Relaxed structures from a DFT study of Li on Ga's site next to P on N's site in GaN (P63mc)

They can include metastable forms, forms that only their symmetry keeps from distorting, and reference structures, such as a clean host or a free molecule. Many lattices were held, and may come from another functional. Learned potentials proposed many of the starting structures, and made any amorphous part.

A supercell with the defect (35 Ga, 1 Li, 35 N and 1 P atoms, charge -2), relaxed in r2SCAN:
72
Lattice="-7.9599 2.7574 5.1846 7.9599 -2.7574 5.1846 4.7759 8.2721 5.1846" pbc="T T T"
N -0.023 1.908 1.956
Ga -1.582 0.92 2.587
Ga 1.596 1.053 2.639
N 6.386 -1.841 4.549
N -1.562 0.926 4.535
N 4.783 0.918 4.532
N -0.004 3.697 4.544
N 1.6 0.956 4.586
N -3.179 3.674 4.555
N 3.18 3.664 4.551
Ga 4.81 -0.917 5.186
Ga -3.209 1.811 5.169
Ga 3.205 1.844 5.188
Ga -0.005 1.856 5.184
Ga 6.361 1.856 5.186
Ga -1.602 4.602 5.187
Ga 1.6 4.596 5.187
Ga 4.769 4.651 5.178
Ga 3.216 7.333 5.175
P 6.365 7.351 6.871
N 4.801 -0.902 7.118
N -3.108 1.83 7.137
N 3.208 1.823 7.119
N 0.008 1.853 7.117
N 6.354 1.864 7.139
N 4.723 4.55 7.14
N 7.997 4.54 7.14
N -1.592 4.599 7.14
N 1.581 4.581 7.142
N -4.74 4.653 7.14
N -0.031 7.327 7.118
N 3.1 7.35 7.14
Ga -1.545 0.915 7.782
Ga 1.603 0.935 7.758
Ga 4.782 0.917 7.788
Ga 7.945 0.962 7.774
Ga 3.162 3.637 7.788
Ga -3.188 3.668 7.762
Ga -0.008 3.672 7.791
Ga 6.357 3.705 7.763
Ga 9.579 3.656 7.784
Ga -1.606 6.438 7.791
Ga 1.545 6.426 7.788
Ga 4.651 6.377 7.826
Ga 8.079 6.371 7.823
Ga -4.749 6.46 7.789
Ga 0.03 9.178 7.752
N 1.595 1.055 9.632
N -3.305 9.132 9.628
N 0.128 9.119 9.626
N -0.022 3.696 9.738
N 3.193 3.677 9.732
N 6.358 3.68 9.717
N 9.535 3.672 9.732
N -1.604 6.445 9.74
N 1.586 6.404 9.733
N 4.745 6.423 9.774
N 7.998 6.418 9.774
Li -1.587 10.109 9.832
Ga 6.37 7.355 10.333
Ga 0.043 1.82 10.361
Ga 3.15 1.81 10.362
Ga 1.594 4.579 10.367
Ga 4.767 4.584 10.371
Ga 7.956 4.575 10.371
Ga -0.003 7.393 10.359
Ga 3.156 7.364 10.363
N 1.607 4.585 12.323
N 4.788 4.592 12.303
N 3.174 7.365 12.3
N 6.376 7.352 12.299
Ga 4.765 6.431 12.939

A supercell with the defect (35 Ga, 1 Li, 35 N and 1 P atoms, charge -2), relaxed in HSE06:
72
Lattice="-7.9599 2.7574 5.1846 7.9599 -2.7574 5.1846 4.7759 8.2721 5.1846" pbc="T T T"
N -0.024 1.909 1.957
Ga -1.582 0.92 2.587
Ga 1.596 1.059 2.64
N 6.386 -1.841 4.549
N -1.56 0.925 4.536
N 4.783 0.918 4.534
N -0.005 3.697 4.545
N 1.6 0.957 4.587
N -3.179 3.675 4.554
N 3.178 3.663 4.551
Ga 4.811 -0.918 5.187
Ga -3.21 1.811 5.167
Ga 3.205 1.844 5.188
Ga -0.005 1.855 5.185
Ga 6.362 1.856 5.185
Ga -1.603 4.601 5.186
Ga 1.599 4.596 5.186
Ga 4.769 4.65 5.177
Ga 3.217 7.332 5.174
P 6.365 7.352 6.87
N 4.802 -0.903 7.119
N -3.108 1.831 7.139
N 3.207 1.824 7.119
N 0.007 1.854 7.118
N 6.355 1.864 7.139
N 4.724 4.548 7.141
N 7.997 4.539 7.141
N -1.593 4.599 7.14
N 1.581 4.582 7.142
N -4.74 4.654 7.141
N -0.03 7.326 7.119
N 3.1 7.35 7.141
Ga -1.546 0.916 7.781
Ga 1.603 0.935 7.759
Ga 4.781 0.917 7.786
Ga 7.945 0.962 7.773
Ga 3.162 3.637 7.787
Ga -3.188 3.668 7.762
Ga -0.008 3.672 7.79
Ga 6.357 3.704 7.763
Ga 9.578 3.656 7.783
Ga -1.605 6.438 7.789
Ga 1.545 6.427 7.787
Ga 4.647 6.374 7.827
Ga 8.083 6.369 7.824
Ga -4.749 6.46 7.788
Ga 0.029 9.177 7.753
N 1.595 1.06 9.63
N -3.309 9.128 9.626
N 0.133 9.116 9.625
N -0.021 3.698 9.738
N 3.193 3.678 9.732
N 6.359 3.68 9.719
N 9.534 3.671 9.733
N -1.604 6.444 9.74
N 1.588 6.404 9.733
N 4.746 6.422 9.774
N 7.999 6.417 9.775
Li -1.588 10.107 9.834
Ga 6.37 7.355 10.331
Ga 0.044 1.82 10.36
Ga 3.149 1.81 10.36
Ga 1.593 4.58 10.366
Ga 4.767 4.584 10.371
Ga 7.956 4.575 10.371
Ga -0.003 7.393 10.358
Ga 3.157 7.363 10.363
N 1.607 4.585 12.324
N 4.787 4.591 12.303
N 3.173 7.365 12.301
N 6.375 7.352 12.299
Ga 4.765 6.43 12.939

A supercell with the defect (35 Ga, 1 Li, 35 N and 1 P atoms, charge -2), relaxed in PBEsol:
72
Lattice="-7.9599 2.7574 5.1846 7.9599 -2.7574 5.1846 4.7759 8.2721 5.1846" pbc="T T T"
N -0.023 1.907 1.957
Ga -1.581 0.92 2.588
Ga 1.597 1.05 2.64
N 6.386 -1.842 4.55
N -1.561 0.926 4.536
N 4.784 0.918 4.532
N -0.004 3.697 4.544
N 1.6 0.955 4.587
N -3.179 3.674 4.555
N 3.179 3.664 4.552
Ga 4.811 -0.917 5.187
Ga -3.209 1.81 5.17
Ga 3.205 1.843 5.188
Ga -0.004 1.855 5.185
Ga 6.361 1.857 5.186
Ga -1.603 4.601 5.187
Ga 1.6 4.596 5.187
Ga 4.769 4.65 5.18
Ga 3.216 7.332 5.177
P 6.365 7.352 6.844
N 4.803 -0.902 7.119
N -3.109 1.83 7.138
N 3.208 1.823 7.119
N 0.008 1.854 7.118
N 6.354 1.865 7.139
N 7.996 4.541 7.14
N -1.592 4.599 7.14
N 1.582 4.582 7.142
N 4.724 4.551 7.141
N -4.74 4.652 7.141
N -0.03 7.326 7.119
N 3.101 7.35 7.141
Ga -1.546 0.916 7.783
Ga 1.603 0.939 7.759
Ga 4.783 0.918 7.788
Ga 7.946 0.962 7.775
Ga 3.163 3.638 7.788
Ga -3.188 3.668 7.763
Ga -0.008 3.672 7.792
Ga 6.357 3.706 7.764
Ga 9.578 3.656 7.785
Ga -1.606 6.438 7.791
Ga 1.546 6.427 7.788
Ga 4.655 6.38 7.827
Ga 8.076 6.374 7.824
Ga -4.749 6.46 7.79
Ga 0.033 9.176 7.752
N 1.595 1.057 9.633
N -3.308 9.13 9.628
N 0.131 9.117 9.627
N -0.022 3.697 9.739
N 3.194 3.676 9.733
N 6.358 3.68 9.717
N 9.534 3.672 9.733
N -1.605 6.446 9.741
N 1.587 6.403 9.734
N 4.747 6.424 9.775
N 7.997 6.418 9.775
Li -1.587 10.105 9.81
Ga 6.37 7.355 10.335
Ga 0.043 1.82 10.363
Ga 3.15 1.81 10.363
Ga 1.594 4.578 10.368
Ga 4.767 4.584 10.371
Ga 7.955 4.575 10.371
Ga -0.003 7.392 10.36
Ga 3.155 7.364 10.363
N 1.607 4.584 12.324
N 4.788 4.591 12.303
N 3.172 7.366 12.3
N 6.376 7.352 12.303
Ga 4.762 6.43 12.939

A supercell with the defect (35 Ga, 1 Li, 35 N and 1 P atoms, charge -2), relaxed in RPBE:
72
Lattice="-7.9599 2.7574 5.1846 7.9599 -2.7574 5.1846 4.7759 8.2721 5.1846" pbc="T T T"
N -0.022 1.906 1.957
Ga -1.581 0.92 2.588
Ga 1.596 1.041 2.638
N -1.566 0.928 4.536
N 4.784 0.918 4.532
N -0.004 3.698 4.545
N 6.387 -1.842 4.55
N 1.6 0.954 4.585
N -3.179 3.674 4.557
N 3.183 3.667 4.553
Ga 4.811 -0.917 5.186
Ga -3.217 1.811 5.171
Ga 3.206 1.844 5.187
Ga -0.007 1.856 5.184
Ga 6.362 1.855 5.187
Ga -1.602 4.602 5.189
Ga 1.601 4.597 5.188
Ga 4.773 4.656 5.181
Ga 3.223 7.332 5.178
P 6.365 7.352 6.826
N 4.802 -0.902 7.119
N -3.111 1.83 7.138
N 3.208 1.823 7.119
N 0.008 1.853 7.117
N 6.354 1.865 7.14
N 7.996 4.543 7.141
N -1.592 4.599 7.141
N 1.581 4.582 7.143
N 4.724 4.553 7.142
N -4.741 4.651 7.142
N -0.03 7.327 7.118
N 3.103 7.351 7.142
Ga -1.546 0.915 7.784
Ga 1.603 0.935 7.759
Ga 4.783 0.917 7.79
Ga 7.946 0.962 7.775
Ga 3.162 3.638 7.789
Ga -3.189 3.667 7.762
Ga -0.008 3.671 7.793
Ga 6.357 3.708 7.763
Ga 9.579 3.658 7.786
Ga -1.606 6.437 7.793
Ga 1.546 6.427 7.789
Ga 4.662 6.385 7.825
Ga 8.067 6.379 7.822
Ga -4.749 6.46 7.791
Ga 0.031 9.177 7.752
N 1.595 1.033 9.637
N -3.287 9.141 9.633
N 0.111 9.129 9.631
N -0.021 3.691 9.741
N 3.192 3.673 9.734
N 6.359 3.68 9.717
N 9.539 3.674 9.734
N -1.604 6.445 9.743
N 1.583 6.405 9.735
N 4.747 6.425 9.773
N 7.995 6.42 9.773
Li -1.587 10.105 9.805
Ga 6.369 7.355 10.333
Ga 0.046 1.813 10.364
Ga 3.146 1.804 10.365
Ga 1.593 4.578 10.368
Ga 4.767 4.583 10.37
Ga 7.957 4.576 10.37
Ga -0.006 7.398 10.362
Ga 3.154 7.365 10.361
N 1.607 4.585 12.325
N 4.788 4.592 12.302
N 3.174 7.365 12.299
N 6.376 7.352 12.299
Ga 4.765 6.431 12.939
